crystal  case  theory  remark  result
6-cation-layer rutile (P42/mnm) TiO2(110) slab in vacuum  2×1 cell, bare, doped with 1 Be for Ti and 1 O vacancy per 38 Å² cell, dopants in the second cation layer  r2SCAN on r2SCAN+rVV10 geometries  not checked against measurements  solution energy (taking up wurtzite BeO and giving off rutile TiO2) 2.176 eV per Be; change on doping in the vacuum-level step (face near the dopants minus far face) 0.06 eV
slab model of the tetragonal ZrO2 (101) surface (P42/nmc, free-standing, 6 cation layers)  indexed on a 3.6 × 3.6 × 5.2 Å cell, bare, doped with 1 Be for Zr and 1 O vacancy per 45 Å² cell, dopants in the middle layers  PBEsol on r2SCAN+rVV10 geometries  not checked against measurements; the doped film is only metastable  solution energy (taking up wurtzite BeO and giving off monoclinic ZrO2) 2.403 eV per Be; magnitude of the change on doping in the vacuum-level step 0.27 eV